{"formula": "La2RuSe", "sg": "P4mm", "xc": "r2SCAN+rVV10", "bare Drude plasma energy [eV]": 2.11, "minimum Drude plasma frequency over polarization directions [eV]": 1.83, "lowest plasmon energy ħω_pl [eV]": 10.65, "quasi-static Q_LSPR (−ε1/ε2) at 633 nm": 0.07, "solar energy absorption of an opaque layer [%]": 54, "visible light transmittance of a 10 nm film [%]": 45}
{"formula": "ScZrRuCu", "sg": "P4mm", "xc": "r2SCAN meta-GGA", "bare Drude plasma energy [eV]": 4.80, "minimum Drude plasma frequency over polarization directions [eV]": 4.60, "lowest plasmon energy ħω_pl [eV]": 13.15, "solar energy absorption of an opaque layer [%]": 46, "visible light transmittance of a 10 nm film [%]": 25, "width of the hyperbolic region [eV]": 0.00}
{"formula": "Au4InGe", "sg": "C2/m", "xc": "r2SCAN meta-GGA", "bare Drude plasma energy [eV]": 4.40, "minimum Drude plasma frequency over polarization directions [eV]": 3.44, "lowest plasmon energy ħω_pl [eV]": 10.49, "quasi-static Q_LSPR (−ε1/ε2) at 633 nm": 0.62, "solar energy absorption of an opaque layer [%]": 30, "visible light transmittance of a 10 nm film [%]": 21}
{"formula": "Sr2La3Si7", "sg": "P-62m", "xc": "r2SCAN meta-GGA", "bare Drude plasma energy [eV]": 2.17, "minimum Drude plasma frequency over polarization directions [eV]": 1.32, "lowest plasmon energy ħω_pl [eV]": 13.27, "solar energy absorption of an opaque layer [%]": 50, "visible light transmittance of a 10 nm film [%]": 26, "width of the hyperbolic region [eV]": 0.00}
{"formula": "Y5Ru4Zn", "sg": "P4/mmm", "xc": "r2SCAN meta-GGA", "bare Drude plasma energy [eV]": 5.54, "minimum Drude plasma frequency over polarization directions [eV]": 5.20, "lowest plasmon energy ħω_pl [eV]": 11.77, "quasi-static Q_LSPR (−ε1/ε2) at 633 nm": 0.12, "solar energy absorption of an opaque layer [%]": 42, "visible light transmittance of a 10 nm film [%]": 35}
{"formula": "LaThNi2", "sg": "P21/m", "xc": "r2SCAN meta-GGA", "bare Drude plasma energy [eV]": 3.85, "minimum Drude plasma frequency over polarization directions [eV]": 3.40, "lowest plasmon energy ħω_pl [eV]": 12.89, "quasi-static Q_LSPR (−ε1/ε2) at 633 nm": 0.11, "solar energy absorption of an opaque layer [%]": 39, "visible light transmittance of a 10 nm film [%]": 21}
{"formula": "V4Zn", "sg": "I4/mmm", "xc": "r2SCAN meta-GGA", "bare Drude plasma energy [eV]": 3.52, "lowest plasmon energy ħω_pl [eV]": 16.49, "solar energy absorption of an opaque layer [%]": 40, "visible light transmittance of a 10 nm film [%]": 20, "avg. Im ε_inter for λ from 800 to 2500 nm": 43}
{"formula": "Sr5Pt2Au", "sg": "I4/mcm", "xc": "r2SCAN meta-GGA", "bare Drude plasma energy [eV]": 2.35, "minimum Drude plasma frequency over polarization directions [eV]": 2.21, "lowest plasmon energy ħω_pl [eV]": 7.01, "quasi-static Q_LSPR (−ε1/ε2) at 633 nm": 0.42, "solar energy absorption of an opaque layer [%]": 46, "visible light transmittance of a 10 nm film [%]": 39}
{"formula": "Ti4GeN3", "sg": "P63/mmc", "xc": "r2SCAN meta-GGA", "bare Drude plasma energy [eV]": 4.33, "minimum Drude plasma frequency over polarization directions [eV]": 4.04, "lowest plasmon energy ħω_pl [eV]": 16.14, "quasi-static Q_LSPR (−ε1/ε2) at 633 nm": 0.57, "solar energy absorption of an opaque layer [%]": 35, "visible light transmittance of a 10 nm film [%]": 23}
{"formula": "CaAu4Zn2Al", "sg": "R-3m", "xc": "r2SCAN meta-GGA", "bare Drude plasma energy [eV]": 6.63, "minimum Drude plasma frequency over polarization directions [eV]": 5.20, "lowest plasmon energy ħω_pl [eV]": 11.58, "quasi-static Q_LSPR (−ε1/ε2) at 633 nm": 0.79, "solar energy absorption of an opaque layer [%]": 25, "visible light transmittance of a 10 nm film [%]": 24}
{"formula": "ZrCoCuAl", "sg": "F-43m", "xc": "r2SCAN meta-GGA", "bare Drude plasma energy [eV]": 2.04, "lowest plasmon energy ħω_pl [eV]": 15.47, "solar energy absorption of an opaque layer [%]": 46, "visible light transmittance of a 10 nm film [%]": 30, "avg. Im ε_inter for λ from 800 to 2500 nm": 41}
{"formula": "LaPt2As2", "sg": "P4/nmm", "xc": "r2SCAN meta-GGA", "bare Drude plasma energy [eV]": 3.90, "minimum Drude plasma frequency over polarization directions [eV]": 2.67, "lowest plasmon energy ħω_pl [eV]": 13.38, "solar energy absorption of an opaque layer [%]": 47, "visible light transmittance of a 10 nm film [%]": 30, "width of the hyperbolic region [eV]": 0.00}
{"formula": "TiIr", "sg": "Amm2", "xc": "r2SCAN meta-GGA", "bare Drude plasma energy [eV]": 3.87, "minimum Drude plasma frequency over polarization directions [eV]": 3.33, "lowest plasmon energy ħω_pl [eV]": 12.85, "solar energy absorption of an opaque layer [%]": 43, "visible light transmittance of a 10 nm film [%]": 17, "width of the hyperbolic region [eV]": 0.00}
{"formula": "Y3PtAl3Ge2", "sg": "P-62m", "xc": "r2SCAN meta-GGA", "bare Drude plasma energy [eV]": 3.14, "minimum Drude plasma frequency over polarization directions [eV]": 2.76, "lowest plasmon energy ħω_pl [eV]": 15.27, "solar energy absorption of an opaque layer [%]": 50, "visible light transmittance of a 10 nm film [%]": 21, "width of the hyperbolic region [eV]": 0.04}
{"formula": "Hf3PdPt12", "sg": "P4/mmm", "xc": "r2SCAN meta-GGA", "bare Drude plasma energy [eV]": 3.64, "minimum Drude plasma frequency over polarization directions [eV]": 2.30, "solar energy absorption of an opaque layer [%]": 41, "visible light transmittance of a 10 nm film [%]": 14, "width of the hyperbolic region [eV]": 0.00, "avg. Im ε_inter for λ from 800 to 2500 nm": 33}
{"formula": "Ca2PtGa10", "sg": "I4/mmm", "xc": "r2SCAN meta-GGA", "bare Drude plasma energy [eV]": 5.10, "minimum Drude plasma frequency over polarization directions [eV]": 3.39, "lowest plasmon energy ħω_pl [eV]": 13.95, "solar energy absorption of an opaque layer [%]": 37, "visible light transmittance of a 10 nm film [%]": 15, "width of the hyperbolic region [eV]": 0.00}
{"formula": "NiCu3", "sg": "Imm2", "xc": "r2SCAN meta-GGA", "bare Drude plasma energy [eV]": 6.24, "minimum Drude plasma frequency over polarization directions [eV]": 6.14, "quasi-static Q_LSPR (−ε1/ε2) at 633 nm": 0.58, "solar energy absorption of an opaque layer [%]": 31, "visible light transmittance of a 10 nm film [%]": 25, "width of the hyperbolic region [eV]": 0.00}
{"formula": "CaAu2Ga", "sg": "P63/mmc", "xc": "r2SCAN meta-GGA", "bare Drude plasma energy [eV]": 5.64, "minimum Drude plasma frequency over polarization directions [eV]": 3.89, "lowest plasmon energy ħω_pl [eV]": 11.99, "quasi-static Q_LSPR (−ε1/ε2) at 633 nm": 1.7, "solar energy absorption of an opaque layer [%]": 29, "visible light transmittance of a 10 nm film [%]": 49}
{"formula": "TiRhPdCu", "sg": "Pmmm", "xc": "r2SCAN meta-GGA", "bare Drude plasma energy [eV]": 2.76, "minimum Drude plasma frequency over polarization directions [eV]": 2.46, "lowest plasmon energy ħω_pl [eV]": 8.89, "solar energy absorption of an opaque layer [%]": 38, "visible light transmittance of a 10 nm film [%]": 7, "width of the hyperbolic region [eV]": 0.00}
{"formula": "Ni8GaSb2", "sg": "C2/m", "xc": "r2SCAN meta-GGA", "bare Drude plasma energy [eV]": 3.75, "minimum Drude plasma frequency over polarization directions [eV]": 3.45, "lowest plasmon energy ħω_pl [eV]": 17.36, "quasi-static Q_LSPR (−ε1/ε2) at 633 nm": 0.35, "solar energy absorption of an opaque layer [%]": 39, "visible light transmittance of a 10 nm film [%]": 29}
{"formula": "LaCu2Sn2", "sg": "I4/mmm", "xc": "r2SCAN meta-GGA", "bare Drude plasma energy [eV]": 4.88, "minimum Drude plasma frequency over polarization directions [eV]": 4.74, "lowest plasmon energy ħω_pl [eV]": 13.20, "solar energy absorption of an opaque layer [%]": 45, "visible light transmittance of a 10 nm film [%]": 26, "width of the hyperbolic region [eV]": 0.00}
{"formula": "Mg2Ir3Ga2", "sg": "R-3m", "xc": "r2SCAN meta-GGA", "bare Drude plasma energy [eV]": 4.70, "minimum Drude plasma frequency over polarization directions [eV]": 3.86, "lowest plasmon energy ħω_pl [eV]": 17.42, "quasi-static Q_LSPR (−ε1/ε2) at 633 nm": 0.49, "solar energy absorption of an opaque layer [%]": 36, "visible light transmittance of a 10 nm film [%]": 28}
{"formula": "AuSnAs2", "sg": "C2/m", "xc": "r2SCAN meta-GGA", "bare Drude plasma energy [eV]": 5.95, "minimum Drude plasma frequency over polarization directions [eV]": 4.92, "lowest plasmon energy ħω_pl [eV]": 14.88, "quasi-static Q_LSPR (−ε1/ε2) at 633 nm": 0.32, "solar energy absorption of an opaque layer [%]": 37, "visible light transmittance of a 10 nm film [%]": 22}
{"formula": "BaCaIrGa", "sg": "R3m", "xc": "r2SCAN+rVV10", "bare Drude plasma energy [eV]": 2.27, "minimum Drude plasma frequency over polarization directions [eV]": 2.21, "lowest plasmon energy ħω_pl [eV]": 9.54, "quasi-static Q_LSPR (−ε1/ε2) at 633 nm": 0.29, "solar energy absorption of an opaque layer [%]": 44, "visible light transmittance of a 10 nm film [%]": 36}
{"formula": "Ca2Au7Sn", "sg": "P-4m2", "xc": "r2SCAN meta-GGA", "bare Drude plasma energy [eV]": 4.44, "minimum Drude plasma frequency over polarization directions [eV]": 4.22, "lowest plasmon energy ħω_pl [eV]": 9.90, "quasi-static Q_LSPR (−ε1/ε2) at 633 nm": 0.79, "solar energy absorption of an opaque layer [%]": 33, "visible light transmittance of a 10 nm film [%]": 40}
{"formula": "Y3NiGa3Sn2", "sg": "P-62m", "xc": "r2SCAN meta-GGA", "bare Drude plasma energy [eV]": 3.56, "minimum Drude plasma frequency over polarization directions [eV]": 3.33, "lowest plasmon energy ħω_pl [eV]": 14.13, "solar energy absorption of an opaque layer [%]": 46, "visible light transmittance of a 10 nm film [%]": 19, "width of the hyperbolic region [eV]": 0.00}
{"formula": "Sc5RuIn4", "sg": "P4/mmm", "xc": "r2SCAN meta-GGA", "bare Drude plasma energy [eV]": 3.57, "minimum Drude plasma frequency over polarization directions [eV]": 3.11, "lowest plasmon energy ħω_pl [eV]": 12.80, "solar energy absorption of an opaque layer [%]": 46, "visible light transmittance of a 10 nm film [%]": 23, "width of the hyperbolic region [eV]": 0.00}
{"formula": "Fe4Pt5Cu", "sg": "P4/mmm", "xc": "r2SCAN meta-GGA", "bare Drude plasma energy [eV]": 6.53, "minimum Drude plasma frequency over polarization directions [eV]": 5.63, "lowest plasmon energy ħω_pl [eV]": 23.23, "solar energy absorption of an opaque layer [%]": 36, "visible light transmittance of a 10 nm film [%]": 16, "width of the hyperbolic region [eV]": 0.00}
{"formula": "HfSiAs", "sg": "P4/nmm", "xc": "r2SCAN meta-GGA", "bare Drude plasma energy [eV]": 5.19, "minimum Drude plasma frequency over polarization directions [eV]": 2.67, "lowest plasmon energy ħω_pl [eV]": 19.61, "solar energy absorption of an opaque layer [%]": 48, "visible light transmittance of a 10 nm film [%]": 29, "width of the hyperbolic region [eV]": 0.00}
{"formula": "LaPdPtAl", "sg": "R3m", "xc": "r2SCAN meta-GGA", "bare Drude plasma energy [eV]": 5.07, "minimum Drude plasma frequency over polarization directions [eV]": 4.00, "lowest plasmon energy ħω_pl [eV]": 12.11, "quasi-static Q_LSPR (−ε1/ε2) at 633 nm": 0.46, "solar energy absorption of an opaque layer [%]": 39, "visible light transmittance of a 10 nm film [%]": 40}
{"formula": "SrPd7Sn2P2", "sg": "C2/m", "xc": "r2SCAN meta-GGA", "bare Drude plasma energy [eV]": 3.99, "minimum Drude plasma frequency over polarization directions [eV]": 2.79, "lowest plasmon energy ħω_pl [eV]": 12.94, "quasi-static Q_LSPR (−ε1/ε2) at 633 nm": 0.08, "solar energy absorption of an opaque layer [%]": 45, "visible light transmittance of a 10 nm film [%]": 35}
{"formula": "Sr2AgGa3", "sg": "Fmmm", "xc": "r2SCAN meta-GGA", "bare Drude plasma energy [eV]": 3.37, "minimum Drude plasma frequency over polarization directions [eV]": 2.19, "lowest plasmon energy ħω_pl [eV]": 11.34, "quasi-static Q_LSPR (−ε1/ε2) at 633 nm": 1.2, "solar energy absorption of an opaque layer [%]": 39, "visible light transmittance of a 10 nm film [%]": 52}